## the reaction SiHBr* → SiBr* + H* on Si-terminated tetragonal WSi2(112)
rev-vdW-DF2 results
remark: this method missed its lab check; the surface itself rearranges; the barrier may be too low, as DFT didn't follow the whole path
activation barrier from the adsorbed reactant: 0.58 eV

## the reaction Al(N(CH3)2)Cl* → Al(N(CH3)2)* + Cl* on Al/Rh-terminated RhAl(110)
rev-vdW-DF2 results
remark: this method missed its lab check
activation barrier from the adsorbed reactant: 0.66 eV

## the reaction NH2N* → NH2* + N* on Ru(0001)
optB88-vdW//rev-vdW-DF2 results
remark: the same calculation in rev-vdW-DF2 missed its lab check
activation barrier from the adsorbed reactant: 0.47 eV

## the reaction Al(CH3)Cl2* → AlCl2* + CH3* on Rh(111)
RPBE//rev-vdW-DF2 results
activation barrier from the adsorbed reactant: 0.13 eV
energy of the transition state relative to the gas-phase reactant: -0.71 eV

## splitting of surface-bound C2H5 into surface-bound CH3CH and one hydrogen adatom on the (001) face of beta-Mo2N terminated by molybdenum and nitrogen
optB88-vdW//rev-vdW-DF2 results
remark: the same calculation in rev-vdW-DF2 missed its lab check
activation barrier from the adsorbed reactant: 0.68 eV

## CHCHCCHCH* → CHCHCCH* + CH* on Cu(111)
r2SCAN+rVV10//rev-vdW-DF2 results
remark: the same calculation in rev-vdW-DF2 missed its lab check
activation barrier from the adsorbed reactant: 2.21 eV

## splitting of surface-bound Ta(CH3)2(NH2)Cl2 into surface-bound Ta(CH3)(NH2)Cl2 and CH3 on the nitrogen-terminated (10-11) face of the epsilon phase of TaN
r2SCAN+rVV10//rev-vdW-DF2 results
remark: the same calculation in rev-vdW-DF2 missed its lab check
activation barrier from the adsorbed reactant: 0.38 eV

## surface reaction SiH3SiHSiH3_ads → SiH3SiH_ads + SiH3_ads on tetragonal MoSi2(112), Si termination
optB88-vdW//rev-vdW-DF2 results
remark: the same calculation in rev-vdW-DF2 missed its lab check; the saddle is mainly another motion than the bond's breaking
activation barrier from the adsorbed reactant: 0.64 eV